Within harmonic transition-state theory on RPBE//rev-vdW-DF2, the reaction ring-C6* → chain-C6* on Al/Ir-terminated IrAl(110) (chain-C6: a chain of bare carbon atoms, ring-C6: a ring of bare carbon atoms) is found to have a log10 of the forward rate constant in s⁻¹ (200 °C) of 6.8, a log10 of the forward rate constant in s⁻¹ (300 °C) of 8.0, a log10 of the forward rate constant in s⁻¹ (400 °C) of 8.8 and a log10 of the backward rate constant in s⁻¹ (300 °C) of -3.6.
Within RPBE//rev-vdW-DF2, the reaction Ni(tmeda)Cl* + AlH(CH3)2Cl* → Ni(tmeda)(CH3)Cl* + AlH(CH3)Cl* on Al/Ni-terminated NiAl(110) (tmeda: tetramethylethylenediamine) (remark: only an estimate, as no saddle converged; further bonds break past the saddle) is found to have an activation barrier from the separately adsorbed reactants of 1.64 eV.
Within scalar-relativistic r²SCAN, a two-atom system of uncharged C and P in free space (spin-polarized (unrestricted), lowest state found) is found to have a net number of unpaired spins (0.3 Å apart) of 1, a net number of unpaired spins (0.35 Å apart) of 1, a net number of unpaired spins (0.4 Å apart) of 1, a net number of unpaired spins (0.45 Å apart) of 1, a net number of unpaired spins (0.5 Å apart) of 1 and a net number of unpaired spins (0.6 Å apart) of 1.
a Si dangling bond (backed by three N) with added H near the interface of SiO2 on Si3N4 (within non-crystalline Si₃N₄, 2.0 Å from interface no. 1) was studied in HSE06 (remark: one site in one model; a lower structure may be missing; not checked against measurements), where its passivation reaction energy (negative if exothermic) exchanging atoms with H2 molecules (Fermi level at mid-gap of amorphous Si3N4) equals -1.84 eV.